Computed values

- Si$_{0.5}$Ge$_{0.5}$(100)-(2×1):H (one H per dimer atom), etch step (*Ge)(*Si)Si(OH)2 + H2O(g) → (*Ge)Si(OH)3 + *SiH (H2O breaking the Si-Si back bond; once the site has reacted with 1 H2O), at the Si that starts bonded to O at 1.64, O at 1.65, Si at 2.36 and Ge at 2.41 Å, whose 2.36 Å bond breaks, 1.22 nm² cell: HSE06-D3(BJ)//r2SCAN+rVV10 (remark: not checked against measurements; one random arrangement of the alloy) pre-reaction adsorption energy (negative = favorable) -0.46 eV, relative energy of the product (separated reactants = 0) -0.79 eV
- H-covered Si$_{0.75}$Ge$_{0.25}$(001)-(2×1) under −1.0% epitaxial strain, commensurate with Si, reaction Ge2H6(g) + H* → GeH3* + GeH4(g) (exchange with a surface group; the molecule's Ge atom gives one of its own H atoms to the leaving group, and takes the surface's) at a surface Si atom, lateral cell area of 2.36 nm²: rev-vdW-DF2//r2SCAN+rVV10 (remark: not checked against measurements; one random arrangement of the alloy) adsorption energy prior to reaction, negative for binding -0.34 eV, E$_{rxn}$ (separated products vs. separated reactants) -0.16 eV, reaction energy from separated reactants to adsorbed products, before desorption -0.31 eV, energy required to desorb the gaseous product 0.15 eV
- Si(100)-(2×1) surface with every surface dimer terminated by one H per atom, etch step (*Si)2(*SiH)GeH + HCl(g) → (*Si)2GeHCl + *SiH2 (HCl breaking the Ge-Si dimer bond; Ge in place of the reacting Si atom), A = 1.18 nm² per surface cell: HSE06-D3(BJ)//r2SCAN+rVV10 (remark: not checked against measurements) pre-reaction adsorption energy, negative for a bound state -0.18 eV, energy of reaction, separated reactants to product -0.60 eV
- amorphous SiO2 with 1.4 free OH per nm², ligand transfer O* + Htfac → O-H* + tfac* (tfac = trifluoroacetylacetonate), which hands tfac to a top Si atom (originally bonded to 4 O), 1.45 nm² cell: rev-vdW-DF2//r2SCAN+rVV10 (remark: not checked against measurements; one patch of a glass that a learned potential made; the site is in a strained three-membered ring; the surface is metastable, as it has a lower form) pre-reaction adsorption energy, negative for a bound state -0.53 eV, reaction energy (from the separated reactants to the product, in the surface's lowest form found) -1.20 eV